Computed values

harmonic transition-state theory on rev-vdW-DF2 gives the reaction CH3NCH* → CH2NCH* + H* on Al/Cu-terminated η2-CuAl(001) (axes b < c < a) (remark: this method missed its lab check on barriers; the barrier may be too low, as DFT didn't follow the whole path) a log10(k_f/s⁻¹) at 200 °C of 1.9, a log10(k_f/s⁻¹) at 300 °C of 3.7, a log10(k_f/s⁻¹) at 400 °C of 5.0 and a common logarithm of the rate constant of the back reaction in s⁻¹ per site, at 300 °C and unit coverages of 6.8. ωB97M-V/C-PCM//B3LYP-D4 with no outer waters predicts that H2PO4⁻ binding to [Mn(H2O)6]³⁺ in water (giving [Mn(H2PO4)(H2O)5]²⁺ + H2O) (ligand, in any protonation state: phosphate) (remark: the same calculation in ωB97M-V/SMD missed its lab check) has a log10 K_assoc at T = 25 °C of 24.4. HSE06 predicts that a substitutional S dopant complexed with a substitutional Pt dopant (SSi–PtSi) in diamond cubic Si (Fd-3m) (Q = -1, S = 1/2, point group ~Cs) (remark: this charge is never the stable one) has a total platinum spin population of 0.24 electrons, a total sulfur spin population of 0.02 electrons and a total silicon spin population of 0.74 electrons. PBEsol on HSE06 geometries gives a Sr dopant on an Al site (SrAl) in wurtzite AlN (P6_3mc) (charge +1, spin 1, about Cs symmetry, nucleus: Al with 4 N at 1.87 to 1.90 Å, 4.51 Å from the atom with the most spin, mean of 2 alike) a ²⁷Al nuclear quadrupole coupling constant (NQCC) of -2.37 MHz and an atomic spin population (Voronoi partitioning) of 0.006 electrons. r2SCAN predicts that vacancy-mediated Ir diffusion in Mo2C (Pbcn) (replacing molybdenum, paired with a molybdenum vacancy, with a < c < b) (remark: not checked against measurements; activation energies built on it missed their lab check) has a migration energy along [001] of 2.68 eV, an upper bound on E_m for in-plane migration in (010) of 2.84 eV, an upper limit on the migration energy for diffusion in all three dimensions of 2.89 eV and a peak energy of the highest impurity–vacancy exchange step, measured from the most strongly bound impurity–vacancy pair of 2.36 eV. r2SCAN gives a Zn atom (bonded to 4 O; 3.48 Å from the defect) at interstitial H (charge -1; as a hydroxyl; nearest metals Ga at 2.5 Å, Zn at 2.6 Å, Zn at 2.8 Å, Zn at 2.8 Å and Ga at 3.1 Å) in amorphous Ga-Zn mixed oxide with a molar Ga-to-Zn ratio of 1:1 (remark: such values missed their lab check; a learned potential made the glass; metals trap two of the electrons; includes a lasting rearrangement of the glass) a C_Q (e²qQ/h) of ⁶⁷Zn of 28.0 MHz and an EFG asymmetry parameter η of 0.86. PBEsol on HSE06 geometries predicts that a S dopant on an O site complexed with an In dopant on a Ga site (SO–InGa) in beta-Ga2O3 (C2/m) (charge +1, spin 1/2, on the O site with 3 Ga at a mean 1.91 Å and the Ga site with 6 O at a mean 2.00 Å, about C1 symmetry, nucleus: S with 2 Ga at 2.23 to 2.34 Å, 1 O at 2.39 Å and 1 In at 2.53 Å, part of the defect and with the most spin) (remark: this charge is never the stable one) has an e²Qq/h of ³³S of -26.1 MHz and an atomic spin population (Voronoi partitioning) of 0.422 electrons. r2SCAN ΔSCF on r2SCAN+rVV10 geometries predicts that a C atom (in C2H4; bonded to 2 H and C, and to 2 Ta of the surface; one of 2 alike) of the adsorbed product of the step Et* → CH2=CH2* + H* (earlier: Et is adsorbed alone) on pristine Ta(110) (adsorbed at an areal density of 0.81/nm²) (remark: not checked against measurements; the product may have lower forms) has a C 1s binding energy shift with respect to C bound to 3 H and another C in gaseous C2H6 (adsorbate-free surface's work function added) of -1.76 eV, a carbon 1s binding energy shift excluding final-state relaxation (measured from C with 3 H and one C as bonded neighbours in C2H6 vapour, aligned to the vacuum level by adding the adsorbate-free work function) of 2.11 eV and a final-state term of the C 1s CLS (ref. C bound to 3 H and C in C2H6 gas, adsorbate-free surface WF added) of -3.87 eV.